Compound, System, Functional, Remark, Result
atomic Si on the Nb(110) surface, "1.6 Si atoms/nm², most stable site", rev-vdW-DF2, -, wavenumber ν̃ of the lowest of three localised silicon vibrations in a static lattice 143 cm-1; middle of the three vibrational frequencies of Si (host atoms fixed) 263 cm-1; wavenumber ν̃ of the highest of three localised silicon vibrations in a static lattice 284 cm-1
the transition state for diffusion of Si into the N-terminated ε-TaN(10-11) surface, "1.2 Si atoms/nm², between its most stable site on the surface and that 2.15 to 4.3 Å deep", rev-vdW-DF2, the saddle leads to a state with a displaced host atom, "frequency ν of the softer of the two Si vibrations perpendicular to the diffusion path, host held fixed 419 cm-1; higher of the two Si vibrational frequencies perpendicular to the path (host atoms fixed) 600 cm-1"